{"compound": "ZnSe", "system": "point defect Sb(Zn), 1×10²⁰ cm⁻³ of defects in the +1 charge state, neglecting phonon-carrier scattering", "method": "HSE06 (partly with r2SCAN force constants) + T-matrix and Boltzmann transport", "remark": "the same calculation in r2SCAN missed its lab check on dopants that give free carriers; the defect's scattering is probably a little low; from a small supercell, whose images affect the defect strongly", "lattice thermal conductivity (LTC) at T = 200 K [W m⁻¹ K⁻¹]": 12.2, "lattice thermal conductivity (LTC) at T = 400 K [W m⁻¹ K⁻¹]": 7.12, "lattice thermal conductivity (LTC) at T = 600 K [W m⁻¹ K⁻¹]": 4.92}
{"compound": "rutile SnO2", "space_group": "P42/mnm", "system": "Cu on Sn's site, charge -1, 2 unpaired electrons, no free-carrier scattering, 1e20 defects/cm³, averaged over directions", "method": "r2SCAN + T-matrix and Boltzmann transport", "remark": "this method missed its lab check on dopants that give free carriers; the defect's scattering is probably a little low; leaves out scattering by the defect's spin or reorientation", "lattice thermal conductivity (LTC) at T = 200 K [W m⁻¹ K⁻¹]": 63.0, "lattice thermal conductivity (LTC) at T = 400 K [W m⁻¹ K⁻¹]": 29.5, "lattice thermal conductivity (LTC) at T = 600 K [W m⁻¹ K⁻¹]": 19.3}